Calculated properties

* silicon(IV) oxide in P6322, -2.4% strain along [11-20], no Poisson relaxation: r2SCAN meta-GGA (remark: doubtful: the cells may differ in a second way, such as a distortion that only some of them made, so their differences needn't come from the stated change) hole effective mass mh* harmonically averaged over directions 1.992 m0, strain-induced change in total energy 1.031 meV/atom, uniaxial stress (tension positive) -0.852 GPa
* InGa3P4 in P3m1: rev-vdW-DF2 hole effective mass mh* harmonically averaged over directions 0.238 m0
* CH3N3O2Se in P-1, +1.6% biaxial strain in the (010) plane, other dimensions held: rVV10 hole effective mass mh* harmonically averaged over directions 3.936 m0, strain-induced change in total energy 0.647 meV/atom, mean biaxial stress (tension positive) 0.515 GPa
* In3Ga2AlP6 in Pm: rSCAN hole effective mass mh* harmonically averaged over directions 0.254 m0
* LaLiCdAs2 in P3m1, (0001) plane strained biaxially by +0.75%: SCAN hole effective mass mh* harmonically averaged over directions 0.252 m0
* C3H6N6O5 in P21/c, at 6 GPa: rVV10 hole effective mass mh* harmonically averaged over directions 5.354 m0
* barium indium oxide in C2/m: SCAN (remark: doubtful) hole effective mass mh* harmonically averaged over directions 1.528 m0
* C8H10N2 in P21/c: DFT-LDA hole effective mass mh* harmonically averaged over directions 1.633 m0